First-principles data

## Ti3HfC3 in Cmcm
HISS results
calculated energy band gap: 0.00 eV

## ScTiZr6 in P-6m2, no. 187
HSE06 hybrid DFT results
calculated energy band gap: 0.00 eV

## Ba2Au3P3 in Immm, no. 71
HSE06 hybrid DFT results
calculated energy band gap: 0.00 eV

## HgZnSn2Sb4 in Fmm2, no. 42
HSE06 hybrid DFT results
calculated energy band gap: 0.00 eV

## MnNi6Cd in P4/mmm, no. 123
DFT (PBEsol) results
calculated energy band gap: 0.00 eV

## triclinic tetrathiafulvalene (C6H4S4), pressure: 2 GPa
TASK results
calculated energy band gap: 1.96 eV

## C2H6Zn in P21/c, no. 14, pressure: 2 GPa
B3LYP results
calculated energy band gap: 5.94 eV

## La2FeIr4Si3 in P-4m2
optB86b-vdW results
remark: not the ground state
calculated energy band gap: 0.00 eV

## Ga2SeS in R3m
HSE06@PBE results
calculated energy band gap: 2.07 eV

## Al3InN4 in Pm-3m
HSE06 hybrid DFT results
calculated energy band gap: 3.23 eV

## Ti2ZnGa in P4/mmm, no. 123, +3.6% (001) biaxial strain
TM results
calculated energy band gap: 0.00 eV

## BaBiCuTe3 in Cmcm, on the lattice of BaYCuTe3
WC results
calculated energy band gap: 0.79 eV

## Ca8Te3SeH8 in C2/m, no. 12
HSE06 hybrid DFT results
calculated energy band gap: 2.06 eV

## ZrOS in P4/nmm, no. 129, keeping the UOS lattice
HSE06 hybrid DFT results
calculated energy band gap: 2.03 eV

## Ti2Rh2Co2ZnAl in Pmmm
HSE06 hybrid DFT results
calculated energy band gap: 0.00 eV

## Ni3C in P6322, no. 182, +0.75% (10-10) biaxial strain
HSE06 hybrid DFT results
calculated energy band gap: 0.00 eV